Simulation summary

Compound  Symmetry  System  Method  Remark  Result
outward hopping of atomic F at the Ir(111) facet  -  the most weakly bound atom of an adsorbed layer of 10.3 F atoms/nm² (6 per cell), with the others left on the surface, from its most stable site 2.15 to 4.3 Å deep to that on the surface  BEEF-vdW on rescaled rev-vdW-DF2 geometries  not checked against measurements; the saddle leads to a state with a displaced host atom; not the effective barrier, as the route passes a lower minimum that would trap the atom  saddle-point energy relative to the initial site, ZPE not included -0.02 eV
a single Co adatom on Ru(10-10)  -  -  RPBE  the same calculation in r2SCAN+rVV10 missed its lab check on barriers; the slab's magnetism may be an artefact  minimum activation energy for surface diffusion by hopping 0.368 eV; activation energy for adatom hopping in the second easiest direction 0.866 eV
protonolysis channel of the gas-phase IrCl3 + (CH3)3CNH2 reaction leading to Ir((CH3)3CNH)Cl2 + HCl  -  -  transition-state theory with Eckart tunneling on r2SCAN-D4//ωB97X-D3(BJ)  the same calculation in ωB97M-V missed its lab check on rates; needs a change of spin, so may be far slower; overstated, as the saddle lies below the reactants; the pair may be trapped as a complex; strong spin-orbit coupling is left out  base-10 logarithm of the bimolecular rate constant in cm³ molecule⁻¹ s⁻¹ for the triplet path at 100 °C in the high-pressure limit -12.6; base-10 logarithm of the bimolecular rate constant in cm³ molecule⁻¹ s⁻¹ for the triplet path at 200 °C in the high-pressure limit -13.1; base-10 logarithm of the bimolecular rate constant in cm³ molecule⁻¹ s⁻¹ for the triplet path at 300 °C in the high-pressure limit -13.4; base-10 logarithm of the bimolecular rate constant in cm³ molecule⁻¹ s⁻¹ for the triplet path at 400 °C in the high-pressure limit -13.6
Zn_i in amorphous La2Si2O7  -  Fermi level at mid-gap  r2SCAN+rVV10 on r2SCAN geometries  not checked against measurements; a learned potential made the glass  thermodynamically stable charge state 2 e
oxygen vacancy near the a-HfO2/a-InGaZn4O7 interface  -  0.6 Å into the amorphous InGaZn4O7 from interface 1, total charge +1, reaction: H in the O vacancy → the vacancy + H on a nearby anion  HISS  one path at one site in one model; the vacancy has moved by the end; not checked against measurements  reverse activation energy 0.12 eV; reaction energy, ΔE 1.03 eV
HfN  Fm-3m  Mg migration by the vacancy mechanism, on Hf's site, paired with a vacancy of Hf  PBEsol on r2SCAN geometries  not checked against measurements; activation energies built on it missed their lab check  E_m (3D) 4.55 eV; highest saddle-point energy for solute jumps, relative to the most stable solute–vacancy pair 2.46 eV
Al7BN8  Cm  Se on N's site, an ordered alloy, on the 2a site with 1 B + 3 Al neighbours at a mean 1.83 Å, with the pure elements as reservoirs  rev-vdW-DF2 with HSE06 band edges  a lower state may be missing; not converged with the cell's size; not checked against measurements  formation energy with the Fermi level at midgap 3.74 eV; ground-state defect charge for E_F − E_V = E_g/2 1 e
gas-phase reaction of (η5-C5H5)Rh(CO)2 with CH3SH to form Rh(CH3S)(CO)2 and C5H6  -  -  transition-state theory with Eckart tunneling on PBE0-D3(BJ)//ωB97X-D3(BJ)  the same calculation in ωB97M-V missed its lab check on rates; part of the path wasn't followed, so the barrier may be higher  log10(k_∞/cm³ molecule⁻¹ s⁻¹) at 100 °C -23.6; log10(k_∞/cm³ molecule⁻¹ s⁻¹) at 200 °C -21.0; log10(k_∞/cm³ molecule⁻¹ s⁻¹) at 300 °C -19.7; log10(k_∞/cm³ molecule⁻¹ s⁻¹) at 400 °C -19.0
aqueous cleavage of the Si-O bond of Si(SiH3)3-OH (a cluster model of silicon) by acid hydrolysis with H3O⁺  -  3 further explicit waters, etchant at 1 mol/L, associative path  DLPNO-CCSD(T)/CBS//B3LYP-D4 plus ωB97M-V/SMD solvation  this method missed its lab check; no saddle was found, so a constrained structure stands in for it; probably too high, as the hydronium must stay beside the bond  ΔG‡(TS2) with respect to the separated reactants for Si–O bond scission at 25 °C 81.5 kJ/mol
amorphous In2O3  -  O atom (bonded to 3 In at 2.09 to 2.14 Å), defect-free, quenched sample 7  HSE06 on r2SCAN geometries  such values missed their lab check; a learned potential made the glass  ¹⁷O quadrupole coupling constant (C_Q) 4.41 MHz
initially bare GaAs(110), after adsorbing 0.7 HCl per nm²  -  1.35 nm² cell  RPBE//r2SCAN+rVV10  r2SCAN+rVV10 missed its lab check on level shifts  surface-modification-induced change in vacuum level relative to the electrostatic potential at the slab center 0.25 eV
antiparallel bilayer of H-WTe2 on GaS in AbbA BaB stacking  -  sites lettered from the bottom, anions in capitals, strained to a common lattice  rev-vdW-DF2  not checked against measurements  calculated energy band gap 1.0 eV
gas-phase reaction Al(CH3CH(CH3)O)(CH3)2 + Si(NH2)(OSiH3)3 → Al(NHSi(OSiH3)3)(CH3)2 + CH3CH(CH3)OH  -  second reactant: a molecular model of an amino group on oxide; surface modeled: silicon oxynitride  collision-limit rate theory on r2SCAN-D4//ωB97X-D3(BJ)  not checked against measurements; no saddle was found, and the real rate may be far lower; the pair has a much lower bound form, so the molecule may stay on the site instead; the new group bends back onto the metal, which a surface may not allow; the path was sought to a higher form of the product, so it may be slower  upper bound on log10(k_∞/cm³ molecule⁻¹ s⁻¹) at 100 °C -13.9; upper bound on log10(k_∞/cm³ molecule⁻¹ s⁻¹) at 200 °C -13.2; upper bound on log10(k_∞/cm³ molecule⁻¹ s⁻¹) at 300 °C -12.8; upper bound on log10(k_∞/cm³ molecule⁻¹ s⁻¹) at 400 °C -12.5
amorphous La2Si2O7  -  reaction Si-O + NH3 → Si-NH2 + H-O of one molecule with one Si-O bond, at one 1.63 Å bond picked for a low transition state, with the attacked Si bonded to 4 O, and the leaving O to 1 Si and 2 La at angles of 100° and 130° to the bond  PBE0-D3(BJ) on r2SCAN+rVV10 geometries  not checked against measurements; a learned potential made the glass; other bonds change too; the search is unsure in glasses with a metal; includes a lasting rearrangement of the glass  insertion energy of the intact molecule from the gas phase to a site beside the bond in the empty glass -0.46 eV
WC  P-6m2  randomly placed Cu atoms on W sites, 2.9 per 100 lattice sites, or 6% of the W sites  DFT-PBEsol  -  ρ 15.3 g/cm³; volume dilatation referred to a perfect lattice of as many sites (uncertain by no less than 0.5 percentage points) -0.3 %
uncharged 180° domain wall in an SnS-type monolayer of PbSnS2 (Sn and S above, Pb and S below)  -  started on a row with an upper metal, two walls per 10 cells  DFT (LDA)  not checked against measurements; the walls overlap; the wall may be at a saddle, and functionals differ widely  domain wall energy (negative if stripe domains are favored) 1.61 meV/Å; maximum polar displacement between domain walls normalized to the single-domain value 0.30
O out-diffusion at the Co/Si-terminated CoSi(100) surface  -  the most weakly bound atom of an adsorbed layer of 5.1 O atoms/nm² (4 per cell), with the others left on the surface, from its most stable site 2.15 to 4.3 Å deep to that up to 2.15 Å deep  rev-vdW-DF2  not checked against measurements; magnetic, but relaxed without spin; not the effective barrier, as the route passes a lower minimum that would trap the atom  saddle-point energy relative to the initial site, ZPE not included 0.91 eV
hexagonal vanadium nitride  P-6m2  migration of the Au interstitial  DFT-r2SCAN  not checked against measurements  barrier to migration parallel to the (001) plane 1.13 eV; E_m (3D) 1.40 eV; transition-state solution energy of Au, highest saddle, vs. elemental bulk Au 17.09 eV
clean rutile SnO2(110) surface  -  top Sn atom (originally bonded to 5 O) carrying 4 OiPr (the surface has 4 H on its O atoms), 1.29 nm² cell  r2SCAN+rVV10  a state may be metastable; sensitive to the slab's thickness  Bader net atomic charge (NAC) of Sn 2.50 e; total Bader charge of the ligands -2.42 e; outward movement of the Sn atom 2.88 Å; minimum bond length of the Sn atom to the surface 2.10 Å; no. of Sn-surface bonds left 1
a-InGaZnO (In:Ga:Zn = 2:3:1)  -  Ga atom (neighbours O at 1.80, 1.85 and 1.93 Å; nearest metal In at 2.99 Å; 1.68 Å from the defect) with the most spin in its sphere at an O vacancy with one H 2.3 Å away (charge 0; as H on metal; the missing O was bonded to 2 In and 1 Ga; the metals nearest to the vacant site are Ga at 1.7 Å, In at 1.8 Å, In at 2.5 Å, Ga at 2.9 Å and Zn at 3.1 Å)  LAK on r2SCAN geometries  a learned potential made the glass; this form is never the stable one in HSE06  l = 0 component of the spin population in the atom's PAW augmentation sphere 0.048 electrons; α minus β p-electron population in the atom's PAW sphere 0.064 electrons; local d spin magnetization in the PAW sphere 0.009 electrons
amorphous In-Zn oxide (In:Zn = 1:5)  -  Zn atom (bonded to 4 O; 2.83 Å from the defect) at interstitial H (charge +1; as a hydroxyl; nearest metals Zn at 2.4 Å, Zn at 2.4 Å, Zn at 2.5 Å, Zn at 2.8 Å and Zn at 2.8 Å)  DFT-r2SCAN  not checked against measurements; a learned potential made the glass; without the cell's charged background, about 0.2 eV higher per unit of positive charge; with the core hole its sign may differ  initial-state ΔBE(Zn 1s) vs. the Zn mean in the defect-free film -0.05 eV; ΔE_B(Zn 1s, initial state) with respect to the same site in the defect-free cell 0.06 eV
fluorine-doped cubic-phase SrTiO3 (Pm-3m) (F on 1.23% of O sites, 6.2×10²⁰ F atoms per cm³)  -  periodic array of neutral dopants, at the undoped r2SCAN lattice, no spin-orbit coupling  LAK on r2SCAN geometries  the same calculation in HSE06 missed its lab check; forms that distort the whole host were lower  calculated ΔE_g on doping (host-like band edges) 0.079 eV
OH-covered monoclinic HfO2(-111) (2.3 terminal OH nm⁻², 2.3 bridging OH nm⁻²)  -  band of the bend of OH bonded to two Hf (the lower in wavenumber of 2 such; one mode per cell) at the reacting site before the step O-H* + AlEt3 → O-AlEt2* + C2H6, 1.3 nm² cell  DFT-PBEsol  not checked against measurements; rough, from few k-points  IR band intensity per simulation cell (sum over both field directions parallel to the surface) 150 km/mol
Sc/H co-substituted tetragonal Hf0.5Zr0.5O2 of space group P42/nmc, with Sc on 6.25% of cation sites and H on 3.12% of anion sites  -  stress-free, one quasi-random Hf15Zr15Sc2O62H2 cell  DFT-r2SCAN  the same calculation in r2SCAN+rVV10 missed its lab check  average clamped static dielectric constant 62.7; smallest principal component of the clamped static dielectric tensor 18.2; middle eigenvalue of the static dielectric tensor at fixed strain 76.2; highest principal static k value at fixed strain 93.7
aqueous Ge(OH)3-OGe(OH)3 + HF2⁻ reaction (Ge–O cleavage, GeO2 cluster model)  -  2 further explicit waters, etchant at 1 mol/L, associative path  ωB97M-V/C-PCM//B3LYP-D4  this method missed its lab check; the change with temperature is unreliable  log10 of the Eyring rate constant per bond (s⁻¹) at 80 °C and 1 M etchant 10.1
H_i at the (011) twin in C54 TiSi2  -  one solute atom per 1.13 nm², with a the shortest axis and c the longest  RPBE  not checked against measurements; the fracture surfaces are metastable; may depend strongly on the coverage  Rice-Wang embrittlement energy per solute atom, signed negative for embrittlers and positive for cohesion enhancers, solute not redistributed after cleavage -0.62 eV
cubic titanium nitride  Fm-3m  Cr interstitial (Cr_{i})  DFT-r2SCAN  not checked against measurements  solution energy of Cr relative to bulk Cr 7.95 eV
β-Si3N4(0001) (Cl: 6.0 nm⁻², NH: 6.0 nm⁻²)  -  etch step (*N)SiCl3 + HCl(g) → *NH + SiCl4(g) (HCl breaking the last Si-N back bond; once the site has reacted with 2 HCl), 1.50 nm² cell  transition-state theory on HSE06-D3(BJ)//r2SCAN+rVV10 with a ωB97M-V cluster correction  r2SCAN+rVV10 missed its lab check on barriers; includes the strain of a crowded layer  log10 of the forward rate per vacant site (s⁻¹) from the gas at a reactant partial pressure of 1 Torr and 25 °C -19.7; log10 of the forward rate per vacant site (s⁻¹) from the gas at a reactant partial pressure of 1 Torr and 250 °C -10.3; log10 of the forward rate per vacant site (s⁻¹) from the gas at a reactant partial pressure of 1 Torr and 600 °C -5.2; log10 of the elementary-step rate constant in s⁻¹ from the adsorbed state at T = 25 °C -13.4; log10 of the elementary-step rate constant in s⁻¹ from the adsorbed state at T = 250 °C -3.1
Ga dangling-bond centre with two As and one O neighbours near the interface of Al2O3 and cation-terminated In0.5Ga0.5As(001)  -  0.5 Å into the In0.5Ga0.5As from interface 2, the lower cation-terminated (001) face of In0.5Ga0.5As against Al2O3, total charge 0, reaction: among the atoms of Ga-H + H′2, a step that breaks In-H and H-H and forms Ga-H, In-O and H-H  RPBE  one path at one site in one model; the reactants have a lower arrangement; not checked against measurements  reaction energy, ΔE -0.26 eV
gaseous GeH3I  -  name: iodogermane  G0W0@ωB97X-D3(BJ)//ωB97X-D3(BJ)  not checked against measurements  binding energy of occupied level 5, counted from the highest, with levels of like energy grouped 21.6 eV
hydrogen-terminated germanium (111) with one hydrogen atom on every surface atom  -  band of the antisymmetric N-C stretch of CH3 bonded to N (3 modes per cell) at the reacting site after the step Ge-H* + Hf(NMe2)4 → Ge-Hf(NMe2)3* + HNMe2, 1.2 nm² cell  r2SCAN+rVV10  the product may have lower forms  harmonic band position averaged over modes with intensities as weights 1173 cm^-1
gaseous ZnH(NHtBu)  -  name: (tert-butylamido)hydridozinc  G0W0@ωB97X-D3(BJ)//ωB97X-D3(BJ)  -  binding energy of occupied level 1, counted from the highest, with levels of like energy grouped 8.2 eV